## orthorhombic HfPdSi in Pnma, no. 62, (001) slab, 15.1 Å thin film
r2SCAN results
surface formation energy: 2.54 J m⁻²

## orthorhombic LuZn₂ in Imma, no. 74, (110) slab, 5.5 Å thin film
r2SCAN results
surface formation energy: 1.59 J m⁻²

## orthorhombic Ti₂Pd₃ in Cmcm, no. 63, (110) slab, 17.8 Å thin film
vdW-DF3-opt1 results
remark: doubtful: it includes the strain energy of another functional's geometry
surface formation energy: 2.02 J m⁻²

## hexagonal CaMgIn in P6̄2m, no. 189, (101̄0) slab, 20.7 Å thin film
PBEsol results
surface formation energy: 0.91 J m⁻²

## VIr3In2 in P4/mmm, (110) surface, 6.2 Å film
LDA results
remark: doubtful: it includes the strain energy of another functional's geometry
surface formation energy: 2.25 J m⁻²

## Nb3VGa2C2 in P3m1, (11-20) surface, 4.6 Å film
MACE-MPA-0 (machine-learned potential) results
surface formation energy: 2.28 J m⁻²

## tetragonal Hf₄CuZn in P4/mmm, no. 123, (110) slab, 4.5 Å thin film
TM results
remark: doubtful: it includes the strain energy of another functional's geometry
surface formation energy: 2.22 J m⁻²

## monoclinic La₈Ag₂Al in C2/m, no. 12, (110) slab, 14.8 Å thin film
r2SCAN results
surface formation energy: 0.89 J m⁻²

## tetragonal SrMgAu₅ in I4̄m2, no. 119, (100) slab, 3.6 Å thin film
PET-OMAD-S (machine-learned potential) results
surface formation energy: 1.06 J m⁻²

## orthorhombic Ti₆VRh₅ in Cmmm, no. 65, (010) slab, 12.9 Å thin film
HSE06 results
remark: doubtful: it includes the strain energy of another functional's geometry
surface formation energy: 1.95 J m⁻²

## cubic HfS₂ in Fd3̄m, no. 227, (001) slab, 7.7 Å thin film
PBEsol results
surface formation energy: 0.62 J m⁻²

## monoclinic MgHg₂SeTe₂ in Cm, no. 8, (010) slab, 9.0 Å thin film
HSE06 results
surface formation energy: 0.19 J m⁻²